{"formula": "a-InGaZnO4 model prepared by cooling at 3 K/ps", "case": "In atom (bonded to 6 O at 2.12 to 2.30 Å), non-defective cell, melt-quench realization 5", "xc": "r²SCAN", "remark": "such values missed their lab check, which had only other elements; a learned potential made the glass", "quadrupole coupling C_Q of ¹¹⁵In [MHz]": 112, "field-gradient asymmetry η": 0.55}